Computed values

formula, system, functional, remark, "EB(Hf 4f7/2) (adsorbate-free surface E_vac = 0, calibrated to one experimental line) [eV]"
"hydroxylated monoclinic HfO2(-111), with 2.3 terminal OH and 2.3 bridging OH per nm²", "surface Hf atom (bonded to 6 O, and to N of the adsorbate; 1.7 Å below the adsorbate-free surface's top heavy atom; one of 2 alike) beside the adsorbed product of the step O-Hf(NMe2)3* → O-Hf(NMe2)(NMeCH2)* + HNMe2 (earlier: Hf(NMe2)4 binds at O-H and loses NMe2 as HNMe2), coverage 0.76 per nm²", PBEsol ΔSCF on r2SCAN+rVV10 geometries, "its lab check passed, but had no case like this; its calibration, in a metal, may not carry over; the product may have lower forms; less sure for a transition metal in a compound", 20.81